First-principles data

crystal; symmetry; case; functional; remark; result
β-Ga2O3(100) slab in vacuum (6 cation layers, bulk space group C2/m); -; indexed on a 12.2 × 3.0 × 5.8 Å cell, 2×1 cell, bare, doped with 1 Si for Ga and 1 N for O per 35 Å² cell, dopants in the second cation layer; r2SCAN on r2SCAN+rVV10 geometries; the same calculation in r2SCAN+rVV10 missed its lab check; Si segregation energy relative to the slab centre (negative if favourable) -0.145 eV per Si
BN; F-43m; Si on B's site next to a vacancy of B, charge 0, spin 1, about Cs symmetry, nucleus: B with 4 N at 1.53 to 1.58 Å, 1.53 Å from the atom with the most spin, mean of 2 alike; r2SCAN on HSE06 geometries; -; "¹¹B quadrupolar coupling constant C_Q 0.35 MHz; N↑ − N↓ in the atom's Voronoi cell -0.008 electrons"
Ir atom dissolved interstitially in amorphous WO3; -; mean of per-cell minimum-energy sites; HSE06 on r2SCAN geometries; "not checked against measurements; a learned potential made the glass; charge or spin leaves the guest in some cells; an electronic state is unsure"; charge-state transition level (2+/1+) referenced to the VBM 3.30 eV
low-density a-InGaZnO4 model with ρ = 5.24 g·cm⁻³; -; "H atom (neighbours Zn at 1.68 Å (which has 3 O), Ga at 1.69 Å (4 O); nearest O at 2.33 and 2.41 Å) at an O vacancy with one H 2.5 Å away (charge 0; as H on metal; the missing O was bonded to 1 In, 1 Ga and 1 Zn; the metals nearest to the vacant site are In at 2.0 Å, Zn at 2.2 Å, In at 2.6 Å, Ga at 3.1 Å and Zn at 3.1 Å)"; DFT-r2SCAN; "not checked against measurements; a learned potential made the glass; this form is never the stable one in HSE06"; "isotropic hyperfine constant A_iso of ¹H 39.8 MHz; A_min(¹H) (hyperfine principal value of smallest magnitude) 37.8 MHz; middle eigenvalue of the ¹H hyperfine matrix (ordered by magnitude) 38.3 MHz; principal ¹H hyperfine coupling constant of greatest magnitude 43.3 MHz"
InMe3 adsorbed on β-Si3N4(0001) with 6.0 Si-H and 6.0 NH per nm²; -; molecular adsorption, coverage 0.67 nm⁻²; rev-vdW-DF2//r2SCAN+rVV10; not checked against measurements; E_ads (negative for stable adsorption) -0.71 eV
HCl-mediated Ge–O bond cleavage in Ge(GeH3)3–OGeH3 in water, a cluster model of germanium's native oxide; -; associative mechanism, 3 additional explicit waters, preformed etchant complex at 1 mol/L; ωB97M-V/C-PCM//B3LYP-D4; "this method missed its lab check; rough, as its top isn't a saddle"; "largest free energy barrier at 25 °C measured from the reactants or any preceding minimum 31.3 kJ mol⁻¹; log10 k (Eyring, per bond, k in s⁻¹, 25 °C, 1 M preassociated etchant) 7.3"
gaseous WF2Cl; -; name: chlorodifluorotungsten; binary-encounter-Bethe (BEB) theory on G0W0 levels//ωB97X-D3(BJ); not checked against measurements; "total ionization cross section at an incident electron energy of 10 eV 0.146 Å²; total ionization cross section at an incident electron energy of 12 eV 0.528 Å²; total ionization cross section at an incident electron energy of 15 eV 1.47 Å²; total ionization cross section at an incident electron energy of 20 eV 3.73 Å²; total ionization cross section at an incident electron energy of 30 eV 6.97 Å²; total ionization cross section at an incident electron energy of 50 eV 9.74 Å²"
Ni atom dissolved interstitially in amorphous HfAl2O5; -; charge q = 0, average of all cells; DFT-r2SCAN; a learned potential made the glass; "QTAIM charge of Ni at the start of migration 0.09 e; total magnetisation at the starting point of the migration path 0.0 Bohr magnetons; distance between Ni and the closest neighboring atom in the initial configuration for migration 1.81 angstrom; deformation energy of the glass, initial site of the hop 0.95 eV"
I-doped 2H-WS2 (P63/mmc) with 2.08% of S sites substituted (7.7×10²⁰ cm⁻³); -; layered bulk crystal, periodic neutral dopants, pristine r2SCAN+rVV10 cell, no SOC; LAK on r2SCAN+rVV10 geometries; "not checked against measurements; its carriers are neither clearly free nor bound"; "CBM weight on I 2.5 %; energy of the minority-spin conduction band edge relative to the majority-spin edge 0.021 eV"
hydroxyl-terminated hexagonal La2O3(0001) with a surface OH density of 10.0 nm⁻²; -; "surface O atom (bonded to H and 2 La, and to Zr of the adsorbate; 0.1 Å above the adsorbate-free surface's top heavy atom) beside the adsorbed product of the step O-H* + Zr(NMe2)4 → O-Zr(NMe2)3* + HNMe2, surface concentration Γ = 0.83 nm⁻²"; r2SCAN ΔSCF on r2SCAN+rVV10 geometries; "its lab check passed, but had no case like this; one of several forms of this termination; the surface is metastable, as it has a lower form; the substrate's O line converged slowly; the product may have lower forms"; O 1s XPS shift due to initial-state effects, measured from the substrate's own peak 1.39 eV
Ge dangling bond bonded to two Si atoms and one Ge atom near the interface between SiO2 and fully relaxed Si0.5Ge0.5(001); -; 0.9 Å into the Si0.5Ge0.5 from interface 1, total charge 0, reaction: Ge• + HCl → Ge-Cl + H; DFT-r2SCAN; "one path at one site in one model; the released atom ends up bonded, not free; an end point may not be fully relaxed; the path dips below its start; the path dips below its end; the products have a lower arrangement; not checked against measurements"; reaction energy -0.35 eV
Al-doped wurtzite CdSe (P6₃mc) with 6.25% of the Cd sites replaced by Al (1.1×10²¹ cm⁻³); -; ordered neutral dopants, r2SCAN+rVV10 lattice parameters of the pristine host, spin-orbit coupling neglected; TASK on r2SCAN geometries; not checked against measurements; "E_F relative to the CB edge (undoped host, rigid bands, equal number of added electrons) 1.351 eV; density of states at the Fermi energy for a rigid-band model of the pristine host with equal electron density 2.2e+21 per eV per cm³"